Computed values

With rVV10, we obtain for triclinic C₁₀H₁₅N₃O₈ [P1] (remark: doubtful) a hole mass (harmonic mean over directions) of 5.225 m_e.
Calculations on monoclinic cadmium tin mercury telluride Cd₂Sn₂HgTe₅ [Cm] with DFT (PBEsol) yield a formation energy of -0.25 eV per atom.
Calculations on Al3PtCu4 [P2/m] with MACE-MPA-0 (machine-learned potential) (remark: doubtful: it relaxed to a cell whose proportions differ from the given one's by over 8%) yield a lowest optical phonon at the zone centre (negative if imaginary) of 76.58 cm⁻¹.
With PET-MAD-S 1.6+D3(BJ) (machine-learned potential), we obtain for orthorhombic lithium magnesium iodide Li₂MgI₄ [Cmmm] a lowest optical phonon at the zone centre (negative if imaginary) of 57.88 cm⁻¹.
With DFT (PBEsol), we obtain for hexagonal BaMgNH [P6₃mc] a formation energy of -0.48 eV per atom.
With HSE06 hybrid DFT, we obtain for orthorhombic cesium yttrium bromide CsY₂Br₇ [Cmmm] a computed band gap of 4.09 eV.
With PET-OMat-S (machine-learned potential), we obtain for hexagonal magnesium tantalum indium carbide MgTa₄InC₂ [P-6m2] a formation energy of -0.37 eV per atom.
Calculations on trigonal copper cobalt rhodium fluoride CuCoRhF₆ [P312] with r2SCAN meta-GGA (remark: doubtful: the run may have ended in a false, metastable or unconverged electronic or spin state) yield a largest spin moment on one atom of 2.610 μB.